Calculated properties

Q: What does DFT (r2SCAN) give for interstitial H in amorphous In-Zn-O with an In/Zn atomic ratio of 5/1 (174-atom supercell, sample 5, E_F at the CBM, referenced to ½H₂) (remark: a learned potential made the glass; the activation energy is too high, to judge by measurements)?
A: The sum of the lowest formation energy and the long-range migration barrier, charge +1 is -0.34 eV.

Q: What does r²SCAN+rVV10 give for one CH4 molecule in amorphous SiBCN containing 8 atomic percent hydrogen (modeled as Si₂₈B₂₄N₅₄C₈H₁₀) (bottleneck in one amorphous cell, ringed by 8 Si, 3 B and 11 N atoms, centred 1.61 Å from the closest atom of the unperturbed matrix, shortest contact d(H–H) = 1.89 Å) (remark: not checked against measurements; the glass is a bond-switching model; for the intact gas, which may also react with the glass; counted from a lower form of the glass)?
A: The migration barrier from the lowest-energy site to the highest saddle point on the most favorable path through the glass is 2.30 eV.

Task: estimate the detailed balance with unit sticking on RPBE//rev-vdW-DF2 result for Ni/Si-terminated NiSi(111) with adsorbed I2 (remark: the same calculation in rev-vdW-DF2 missed its lab check on binding energies; some starts fell apart, so it may be short-lived).
Answer: base-10 logarithm of the desorption rate constant in s⁻¹ at 200 °C 10.5, base-10 logarithm of the desorption rate constant in s⁻¹ at 300 °C 11.3 and base-10 logarithm of the desorption rate constant in s⁻¹ at 400 °C 11.8

Task: estimate the ωB97X-D3(BJ) result for gaseous GeF3Br⁻ (doublet, anion of: bromotrifluorogermane).
Answer: Ge Hirshfeld charge 0.33 e, lowest net atomic charge on F from Hirshfeld population analysis -0.33 e, most positive stockholder (Hirshfeld) charge of any F atom -0.30 e, Br Hirshfeld charge -0.40 e, Hirshfeld N_α − N_β for the Ge atom 0.48 and lowest Hirshfeld atomic spin density among the F atoms 0.04

Q: What does DFT (r2SCAN) give for an O atom (bonded to 4 Zn at 1.92 to 2.00 Å) in In-Ga-Zn oxide (amorphous, 2:1:3 metal atomic ratio) (sample 2, generated by quenching, no defect introduced) (remark: such values missed their lab check; a learned potential made the glass)?
A: The ¹⁷O quadrupolar coupling constant C_Q is 2.11 MHz and the electric field gradient asymmetry parameter is 0.63.

Q: What does DFT (r2SCAN) give for a Ga atom (neighbours O at 1.81, 1.83, 1.88 and 1.92 Å; nearest metal Zn at 3.16 Å; 4.95 Å from the defect) at an O vacancy (charge +1; the missing O was bonded to 1 Ga and 3 Zn; nearest metals Zn at 1.4 Å, Zn at 2.1 Å, Zn at 2.2 Å, Ga at 2.3 Å and Zn at 3.4 Å) in amorphous gallium-zinc oxide (1:5 Ga:Zn) (remark: a learned potential made the glass; this form is never the stable one in HSE06)?
A: The site-projected s spin magnetisation (PAW sphere) is 0.002 electrons, the on-site p spin magnetisation within the PAW radius is 0.003 electrons and the d-projected spin population within the atomic PAW sphere is 0.001 electrons.

Q: What does ωB97X-D3(BJ) give for the association complex formed by Ni(CH₂CHCH₂)₂ and AlCl₃ in the gas phase before they exchange ligands to yield Ni(CH₂CHCH₂)Cl and Al(CH₂CHCH₂)Cl₂ (singlet state)?
A: The Al-C internuclear distance for the bond formed in going from reactants to products is 2.23 angstrom and the bond order (Mayer) of the Al–C bond formed on going from reactants to products is 0.51.

Task: estimate the one-shot HSE06 on r²SCAN+rVV10 orbitals and geometries result for a free-standing HfO₂ slab (parent phase: polar orthorhombic Pca21, orientation: (101), cation layers: 8) (polar axis: c, adsorbates: none) (remark: not checked against measurements).
Answer: bulk energy difference ΔE, parent phase minus monoclinic (P21/c) phase 71.9 meV per cation

Task: estimate the r²SCAN+rVV10 result for a Sn-on-Ge substitution (Sn_{Ge}) in cristobalite-like GeSe₂ [I4̄2d, no. 122].
Answer: tin Bader net charge at a total defect charge of 0 1.26 e and tin Bader net charge at a total defect charge of -2 0.93 e

Q: What does transition-state theory on rev-vdW-DF2//r²SCAN+rVV10 give for the reaction SnCl4 → SnCl3* + Cl* on dried a-SiO₂ with strained, exposed Si sites and 1.4 free OH/nm² (cell footprint 1.45 nm², gas pressure set to 10 Pa) (remark: this method missed its lab check on sticking probabilities; an unconfirmed saddle; one patch of a glass that a learned potential made; the product can fall back, so it assumes a further step that takes 1 s; the slab has a lower form; with estimated vibrations)?
A: The log10 of the net rate per site in s⁻¹ at 150 °C, ignoring competing reactions is -2.1, the log10 of the net rate per site in s⁻¹ at 250 °C, ignoring competing reactions is -4.2, the log10 of the net rate per site in s⁻¹ at 350 °C, ignoring competing reactions is -5.6 and the log10 of the net rate per site in s⁻¹ at 450 °C, ignoring competing reactions is -6.6.

Q: What does PBE0-D3(BJ)/SMD//B3LYP-D4 give for the cleavage of the Si–N bond of the silicon nitride cluster model Si(NH₂)(OH)₂-NHSiH₃ by H₃PO₄ in aqueous solution (3 additional explicit H₂O, etchant at 1 mol L⁻¹, associative reaction path) (remark: this method missed its lab check; probably overstates the barrier, as another protonated group would leave first; ωB97M-V's Si-N barriers are far below those from measured etch rates)?
A: The effective activation Gibbs energy at 25 °C (maximum rise above the lowest preceding minimum, reactants included) is 29.6 kJ/mol and the log10 of the Eyring rate constant per bond (s⁻¹) at 25 °C and 1 M etchant is 7.6.

Q: What does HSE06 on r²SCAN geometries give for an In atom (bonded to 6 O at 2.07 to 2.55 Å) in amorphous phase of InGaZnO₄ (270 K/ps quench) (sample 3, generated by quenching, no defect introduced) (remark: such values missed their lab check, which had only other elements; a learned potential made the glass; the sign means little, as η is near 1)?
A: The C_Q (e²qQ/h) of ¹¹⁵In is 266 MHz.

Task: estimate the HSE06 on r²SCAN geometries result for an O atom (bonded to 1 Ga and 3 Zn; 2.74 Å from the defect) at an O vacancy holding one H (charge -1; as H on metal; the missing O was bonded to 1 Ga and 2 Zn; nearest metals Ga at 1.5 Å, Zn at 1.7 Å, Zn at 1.8 Å, Zn at 2.7 Å and Ga at 3.3 Å) in In-Ga-Zn oxide (amorphous, 1:3:6 metal atomic ratio) (remark: such values missed their lab check; a learned potential made the glass; metals trap two of the electrons, and in HSE06 such forms are almost never as stable as charge +1).
Answer: ¹⁷O quadrupolar coupling constant C_Q 2.33 MHz

Task: estimate the r²SCAN+rVV10//rev-vdW-DF2 result for the reaction MoCp(CO)2(NO)* → MoCp(CO)2* + NO* on Mo(110) precovered with 1.1 (Cp) per nm² (lateral cell area: 1.75 nm²) (remark: the same calculation in rev-vdW-DF2 missed its lab check on clean surfaces' barriers; only an estimate, as no saddle converged).
Answer: E_TS − E(gas-phase reactant) -6.30 eV

Q: What does r²SCAN+rVV10//rev-vdW-DF2 give for the splitting of adsorbed CH₂NH into adsorbed CHNH and one hydrogen adatom on the silicon-terminated (210) face of HfSi (axis lengths b < c < a) (remark: the same calculation in rev-vdW-DF2 missed its lab check)?
A: The forward activation barrier from the adsorbed reactant is 0.73 eV and the E_TS − E(gas-phase reactant) is -1.28 eV.

Task: estimate the hybrid DFT (HSE06) result for B on Ca's site in CaF2 [Fm-3m].
Answer: shortest B–F separation, defect charge -3 1.46 angstrom and B dopant offset from the lattice site at q = -3 1.79 angstrom